| compound | case | functional | remark | result |
|---|---|---|---|---|
| reaction Ir(CH2CHCHCH2)(Cp)* → Ir(cyclo[CCHCHCHCH])(CH2CHCHCH2)* + H* on Ir(211) precovered with 5.5 H per nm² | supercell area of 1.82 nm² | harmonic transition-state theory on optB88-vdW//rev-vdW-DF2 | the same calculation in rev-vdW-DF2 missed its lab check on clean surfaces' barriers; may be too fast, as any rise to the separated fragments isn't counted | log10 k_fwd (s⁻¹) at 200 °C 4.5; log10 k_fwd (s⁻¹) at 300 °C 5.8; log10 k_fwd (s⁻¹) at 400 °C 6.7; base-10 logarithm of the reaction probability per incident gas molecule at 300 °C, if not blocked by the layer 0.0 |
| reaction Rh(EtCp)(chd)* + O* → Rh(cyclo[CH2CHCHCHCHCH])(EtCp)* + OH* on Rh(211) precovered with 7.9 O per nm² | 1.78 nm² cell, chd: 1,3-cyclohexadiene | harmonic transition-state theory on optB88-vdW//rev-vdW-DF2 | the same calculation in rev-vdW-DF2 missed its lab check on clean surfaces' barriers; the layer rearranges into a higher form than its reference, and a lower one may exist; an adsorbate's ring lies on the surface, and has nearly left its metal; the surface itself rearranges; the barrier may be too low, as DFT didn't follow the whole path; may be too fast, as any rise to the separated fragments isn't counted | log10 k_fwd (s⁻¹ per site, unit coverages) at 200 °C 8.7; log10 k_fwd (s⁻¹ per site, unit coverages) at 300 °C 9.5; log10 k_fwd (s⁻¹ per site, unit coverages) at 400 °C 10.0 |
| reaction Ru(cymene)(tmm)* → Ru(tmm)* + cymene* on Ru(0001) precovered with 5.0 H per nm² | 1.59 nm² cell, cymene: p-cymene, tmm: trimethylenemethane | harmonic transition-state theory on RPBE//rev-vdW-DF2 | the search may have missed a lower arrangement of the layer; the saddle is mainly another motion than the bond's breaking; may be too fast, as any rise to the separated fragments isn't counted; the reactant is unbound in this method, so this means little | log10 k_fwd (s⁻¹) at 200 °C 5.1; log10 k_fwd (s⁻¹) at 300 °C 6.4; log10 k_fwd (s⁻¹) at 400 °C 7.3 |